amorphous SiO2 surface with an OH density of 4.1 nm⁻², reaction [C4H6O2]H* + RuO4 → [C4H6O2]ORuO2(OH)* at a full inhibitor layer of butanoic acid (bound by nPrCOOH + OH* → C4H7O2* + H2O; 3.4 per nm²), less one molecule per cell,, cell footprint 1.45 nm² | r²SCAN+rVV10 (remark: not checked against measurements; one patch of a glass that a learned potential made; the slab has a lower form) | transition-state energy (relative to the separated reactants): 0.63 eV | activation barrier (from the adsorbed state): 1.21 eV | reaction energy (from the separated reactants to the adsorbed products): -1.09 eV